First-principles data

Crystal  Space group  System  Functional  Remark  a_iso(¹¹⁹Sn) [MHz]  ¹¹⁹Sn dipolar hyperfine coupling T (A∥ = a_iso + 2T) [MHz]
cassiterite (tin dioxide)  -  Cr-on-Sn substitution (Cr_Sn), charge -1, spin 3/2, about D2h symmetry, nucleus: Sn with 6 O at 2.04 to 2.09 Å, 3.15 Å from the atom with the most spin, mean of 2 alike  HSE06 hybrid DFT  the isotropic part lacks core polarization  -109  -2.08
monoclinic hafnium oxide  P2_1/c  W–Sn complex (W_Hf–Sn_Hf), charge 0, spin 1, about C1 symmetry, nucleus: Sn with 7 O at 2.03 to 2.35 Å, part of the defect, 3.41 Å from the atom with the most spin  PBEsol on HSE06 geometries  the isotropic part lacks core polarization  -943  -4.75